1. amorphous InGaZnO4, In atom (with a share of the trapped electrons; neighbours O at 2.19 and 2.36 Å; nearest metal Zn at 3.13 Å; 3.46 Å from the defect) at interstitial H (charge -1; as a hydroxyl; nearest metals Zn at 2.4 Å, Ga at 2.7 Å, In at 2.8 Å, In at 2.9 Å and Zn at 3.3 Å): LAK on r²SCAN geometries (remark: such values missed their lab check, which had only other elements; a learned potential made the glass; metals trap two of the electrons, and in HSE06 such forms are almost never as stable as charge +1; includes a lasting rearrangement of the glass) quadrupole coupling constant C_Q of ¹¹⁵In -312 MHz, asymmetry η_Q of the quadrupole coupling tensor 0.68